First-principles data

crystal  system  theory  remark  result
amorphous In-Ga-Zn-O (In:Ga:Zn = 3:1:1)  In atom (bonded to 5 O; 3.13 Å from the defect) at interstitial H (charge +1; as a hydroxyl; nearest metals Zn at 2.3 Å, Zn at 2.5 Å, In at 2.6 Å, In at 2.8 Å and In at 2.8 Å)  LAK on r2SCAN geometries  such values missed their lab check, which had only other elements; a learned potential made the glass; includes a lasting rearrangement of the glass  quadrupole coupling C_Q of ¹¹⁵In 279 MHz
amorphous In-Ga-Zn-O (In:Ga:Zn = 10:1:1)  In atom (bonded to 6 O at 2.07 to 2.46 Å) (the higher in coupling of 2 such), defect-free, quenched sample 7  r2SCAN with semicore states  such values missed their lab check, which had only other elements; a learned potential made the glass  quadrupole coupling C_Q of ¹¹⁵In -287 MHz
amorphous In-Zn oxide (In:Zn = 2:1)  In atom (bonded to 6 O at 2.09 to 2.36 Å), defect-free, quenched sample 8  LAK on r2SCAN geometries  such values missed their lab check, which had only other elements; a learned potential made the glass  quadrupole coupling C_Q of ¹¹⁵In -123 MHz
amorphous In-Ga-O with In:Ga = 1:1  In atom (with a share of the trapped electrons; neighbours O at 2.15, 2.15, 2.16 and 2.32 Å; nearest metal Ga at 2.96 Å; 1.74 Å from the defect) at an O vacancy (charge 0; the missing O was bonded to 3 In and 1 Ga; nearest metals In at 1.7 Å, Ga at 1.8 Å, In at 2.2 Å, In at 2.6 Å and Ga at 3.0 Å)  r2SCAN  such values missed their lab check, which had only other elements; a learned potential made the glass  quadrupole coupling C_Q of ¹¹⁵In 146 MHz; field-gradient asymmetry η 0.45
amorphous In-Ga-Zn-O (In:Ga:Zn = 4:1:1)  In atom (bonded to 5 O; to 6 O without the defect; 2.49 Å from the defect) at an O vacancy (charge +2; the missing O was bonded to 4 In; nearest metals In at 2.2 Å, In at 2.5 Å, In at 2.5 Å, In at 2.6 Å and In at 3.1 Å)  r2SCAN  such values missed their lab check, which had only other elements; a learned potential made the glass  quadrupole coupling C_Q of ¹¹⁵In -263 MHz; field-gradient asymmetry η 0.37
amorphous In-Zn-O with In:Zn = 1:2  In atom (bonded to 5 O at 2.07 to 2.17 Å), defect-free, quenched sample 3  r2SCAN with semicore states  such values missed their lab check, which had only other elements; a learned potential made the glass  quadrupole coupling C_Q of ¹¹⁵In 144 MHz
InGaZnO₄ in the amorphous state  In atom (bonded to 5 O; to 6 O without the defect; 2.05 Å from the defect) at an O vacancy holding one H (charge -1; as H on metal; the missing O was bonded to 3 In and 1 Zn; nearest metals In at 2.1 Å, In at 2.1 Å, In at 2.4 Å, Zn at 2.4 Å and Zn at 3.0 Å)  LAK on r2SCAN geometries  such values missed their lab check, which had only other elements; a learned potential made the glass; it may ionize in a larger cell; metals trap two of the electrons, and in HSE06 such forms are almost never as stable as charge +1  quadrupole coupling C_Q of ¹¹⁵In 176 MHz
amorphous In-Ga-O with In:Ga = 2:1  In atom (neighbours O at 2.04, 2.05, 2.10, 2.16 and 2.35 Å; nearest metal In at 3.07 Å; 2.32 Å from the defect) at interstitial H (charge +1; as a hydroxyl; nearest metals In at 2.3 Å, Ga at 2.4 Å, Ga at 2.7 Å, In at 3.0 Å and In at 3.2 Å)  LAK on r2SCAN geometries  such values missed their lab check, which had only other elements; a learned potential made the glass  quadrupole coupling C_Q of ¹¹⁵In -248 MHz; field-gradient asymmetry η 0.81
In₂O₃ in the amorphous state  In atom (bonded to 5 O and 1 H; to 6 O without the defect; 2.17 Å from the defect) at an O vacancy holding two H (charge 0; as two H on metals; the missing O was bonded to 4 In; nearest metals In at 2.0 Å, In at 2.2 Å, In at 2.3 Å, In at 2.4 Å and In at 3.3 Å)  LAK on r2SCAN geometries  such values missed their lab check, which had only other elements; a learned potential made the glass  quadrupole coupling C_Q of ¹¹⁵In 188 MHz
amorphous In-Zn-O with In:Zn = 5:1  In atom (with a share of the trapped electrons; neighbours O at 2.07, 2.15, 2.23 and 2.62 Å; H at 2.18 Å; nearest metal In at 2.97 Å; 1.72 Å from the defect) at an O vacancy holding one H (charge -1; as H on metal; the missing O was bonded to 4 In; nearest metals In at 1.7 Å, In at 2.4 Å, In at 2.4 Å, In at 2.8 Å and Zn at 3.4 Å)  r2SCAN  such values missed their lab check, which had only other elements; a learned potential made the glass; metals trap two of the electrons, and in HSE06 such forms are almost never as stable as charge +1  quadrupole coupling C_Q of ¹¹⁵In -284 MHz; field-gradient asymmetry η 0.39
amorphous In-Ga-O with In:Ga = 1:2  In atom (with a share of the trapped electrons; neighbours O at 2.08, 2.12 and 2.17 Å; nearest metal Ga at 2.51 Å; 5.37 Å from the defect) at an O vacancy holding one H (charge -1; as H on metal; the missing O was bonded to 3 Ga; nearest metals Ga at 1.6 Å, Ga at 2.1 Å, Ga at 2.9 Å, In at 3.1 Å and In at 3.4 Å)  r2SCAN  such values missed their lab check, which had only other elements; a learned potential made the glass; metals trap two of the electrons, and in HSE06 such forms are almost never as stable as charge +1; includes a lasting rearrangement of the glass  quadrupole coupling C_Q of ¹¹⁵In -412 MHz; field-gradient asymmetry η 0.62
amorphous In-Ga-Zn-O (In:Ga:Zn = 3:2:1)  In atom (bonded to 5 O; to 6 O without the defect; 3.99 Å from the defect) at interstitial H (charge -1; as H on metal; nearest metals In at 1.8 Å, Zn at 2.1 Å, Ga at 2.7 Å, Zn at 3.1 Å and Ga at 3.5 Å)  LAK on r2SCAN geometries  such values missed their lab check, which had only other elements; a learned potential made the glass; usually not the lowest form at this charge  quadrupole coupling C_Q of ¹¹⁵In 216 MHz
amorphous In-Ga-Zn-O (In:Ga:Zn = 2:1:2)  In atom (bonded to 6 O at 2.05 to 2.43 Å), defect-free, quenched sample 6  LAK on r2SCAN geometries  such values missed their lab check, which had only other elements; a learned potential made the glass  quadrupole coupling C_Q of ¹¹⁵In -309 MHz
amorphous In-Ga-Zn-O (In:Ga:Zn = 2:3:1)  In atom (with a share of the trapped electrons; neighbours O at 2.09, 2.16, 2.31 and 2.54 Å; nearest metal In at 2.83 Å; 4.63 Å from the defect) at interstitial H (charge -1; as a hydroxyl; nearest metals In at 2.6 Å, Ga at 2.6 Å, In at 2.7 Å, Ga at 2.8 Å and In at 2.8 Å)  r2SCAN  such values missed their lab check, which had only other elements; a learned potential made the glass; metals trap two of the electrons, and in HSE06 such forms are almost never as stable as charge +1; includes a lasting rearrangement of the glass  quadrupole coupling C_Q of ¹¹⁵In 276 MHz; field-gradient asymmetry η 0.64
amorphous In-Zn-O with In:Zn = 1:1  In atom (bonded to 6 O at 2.14 to 2.37 Å), defect-free, quenched sample 6  LAK on r2SCAN geometries  such values missed their lab check, which had only other elements; a learned potential made the glass  quadrupole coupling C_Q of ¹¹⁵In -109 MHz
amorphous In-Ga-O with In:Ga = 3:1  In atom (with a share of the trapped electrons; neighbours O at 2.15, 2.24, 2.29 and 2.29 Å; nearest metal In at 2.88 Å; 2.81 Å from the defect) at interstitial H (charge -1; as a hydroxyl; nearest metals In at 2.5 Å, Ga at 2.7 Å, In at 2.8 Å, In at 2.8 Å and In at 3.1 Å)  LAK on r2SCAN geometries  such values missed their lab check, which had only other elements; a learned potential made the glass; metals trap two of the electrons, and in HSE06 such forms are almost never as stable as charge +1  quadrupole coupling C_Q of ¹¹⁵In -354 MHz; field-gradient asymmetry η 0.52
amorphous In-Ga-Zn oxide (In:Ga:Zn = 3:1:2)  In atom (with a share of the trapped electrons; neighbours O at 2.16, 2.21, 2.25 and 2.43 Å; nearest metal Ga at 2.73 Å; 2.66 Å from the defect) at interstitial H (charge -1; as a hydroxyl; nearest metals Ga at 2.6 Å, In at 2.7 Å, In at 2.7 Å, Zn at 2.8 Å and Zn at 2.8 Å)  r2SCAN  such values missed their lab check, which had only other elements; a learned potential made the glass; metals trap two of the electrons, and in HSE06 such forms are almost never as stable as charge +1; includes a lasting rearrangement of the glass  quadrupole coupling C_Q of ¹¹⁵In -220 MHz; field-gradient asymmetry η 0.62
amorphous In-Ga-Zn-O (In:Ga:Zn = 4:2:3)  In atom (bonded to 6 O; 2.85 Å from the defect) at interstitial H (charge +1; as a hydroxyl; nearest metals In at 2.6 Å, In at 2.7 Å, In at 2.8 Å, In at 2.9 Å and Ga at 3.1 Å)  HSE06 on r2SCAN geometries  such values missed their lab check, which had only other elements; a learned potential made the glass  quadrupole coupling C_Q of ¹¹⁵In 147 MHz
amorphous In-Ga-Zn-O (In:Ga:Zn = 2:1:1)  In atom (bonded to 6 O; to 7 O without the defect; 2.37 Å from the defect) at an O vacancy with one H 3.4 Å away (charge -1; as H on metal; the missing O was bonded to 3 In and 1 Zn; the metals nearest to the vacant site are Ga at 1.6 Å, In at 1.7 Å, In at 2.4 Å, Zn at 3.0 Å and In at 3.6 Å)  r2SCAN  such values missed their lab check, which had only other elements; a learned potential made the glass; metals trap two of the electrons, and in HSE06 such forms are almost never as stable as charge +1  quadrupole coupling C_Q of ¹¹⁵In 175 MHz; field-gradient asymmetry η 0.56
amorphous In-Ga-O with In:Ga = 1:5  In atom (bonded to 6 O at 2.11 to 2.35 Å), defect-free, quenched sample 8  LAK on r2SCAN geometries  such values missed their lab check, which had only other elements; a learned potential made the glass  quadrupole coupling C_Q of ¹¹⁵In 172 MHz